Calculated properties

- SrAgAu in Pnma: r²SCAN V/N 24.9 Å³/atom
- CaYAu4Zn2 in P4/mmm: r²SCAN V/N 19.5 Å³/atom
- KLiScBr5 in C2/c: r2SCAN+rVV10 V/N 30.4 Å³/atom
- TlCuPdCl6 in C2: r2SCAN+rVV10 V/N 26.0 Å³/atom
- NaCeP2O7 in Pnma: r2SCAN+U V/N 13.2 Å³/atom
- HfFe4Zn8 in I4/mmm: r²SCAN V/N 14.0 Å³/atom
- NH4H2PO3 in P21/c: r2SCAN+rVV10 V/N 8.4 Å³/atom
- Y12Co6Ge in Im-3: r²SCAN V/N 23.7 Å³/atom
- V2Pd5Pt in Pbam: r²SCAN V/N 14.6 Å³/atom
- Sc3Zr3CuTe2 in P-62m: r²SCAN V/N 21.3 Å³/atom
- CsCuIrBr6 in C2: r2SCAN+rVV10 V/N 33.4 Å³/atom
- ScHf2Al9 in P4/mmm: r²SCAN V/N 16.8 Å³/atom